Q: What does PBEsol give for CaMgAsI [Pmm2, orthorhombic]?
A: The lattice constant a is 4.498 Å, the lattice constant b is 4.709 Å, the c lattice constant is 6.751 Å, the theoretical density is 3.091 g/cc, the mean nearest-neighbor separation is 2.719 Å and the shortest Ca nearest-neighbour distance is 2.783 Å.

Q: What does PBE give for CdMgSTe [R3m, rhombohedral] ((10-10) plane strained biaxially by +2%)?
A: The lowest zone-center optical phonon frequency (negative if imaginary) is 54.57 cm^-1.

Task: estimate the PBE result for Fe5Pt2Ni3 [P2/m, monoclinic] (remark: doubtful: it includes the strain energy of another functional's geometry).
Answer: ΔH_f -0.09 eV per atom

Q: What does LDA give for NaLi5P2 [P3m1, trigonal]?
A: The elastic stiffness c33 is 77.94 GPa, the elastic stiffness c44 is 24.10 GPa, the Hill-averaged Poisson ratio is 0.192, the polycrystalline longitudinal sound velocity is 7.103 km/s, the transverse wave speed c_T in a polycrystalline solid is 4.384 km/s and the θ_D^el is 578.3 K.